C₂H₆Zn (P2₁/c, monoclinic) by HSE06+BSE => binding energy Eb of the lowest-energy direct exciton 1.455 eV, lowest bright exciton energy 4.654 eV, BSE refractive index at 589 nm 1.859
ScFeC2 (Amm2), +1.6% biaxial strain in the (001) plane, other dimensions held by HISS => theoretical E_gap 0.0 eV
ZnGeO₃ (R3̄c, rhombohedral) by HSE06 => electron effective mass 0.26 mₑ
Sr2TiBiO6 (R-3) by r2SCAN => density of states within about 0.2 eV of the Fermi energy 0.224 states/eV per atom
W₅VN₆ (P3m1, trigonal) by r2SCAN => density of states within about 0.4 eV of the Fermi energy 0.674 states/eV per atom
KNaMnH6 (P42/mmc) by HSE06+SOC => theoretical E_gap 3.9 eV
BeCd₅Te₆ (P3m1, trigonal) by TASK => electron effective mass 0.15 mₑ
Pt2NiSn (P4/mmm) by PBEsol => Debye temperature from elastic constants 308.1 K
Sr₂Ga₂Bi (Cmmm, orthorhombic), +2% biaxial strain parallel to (001) by MS0 => density of states within about 0.2 eV of the Fermi energy 0.554 states/eV per atom
Hf3RuRh2 (P4/mmm) by PBEsol => cell volume per atom 17 Å³/atom
MgZrCo2 (Fm-3m), +1.5% biaxial strain in the (110) plane by PET-OMat-S (machine-learned potential) => cell volume per atom 15 Å³/atom
Hf₄AlC₃ (P6₃/mmc, hexagonal), -0.5% biaxial strain parallel to (112̄0) by r2SCAN => cell volume per atom 14 Å³/atom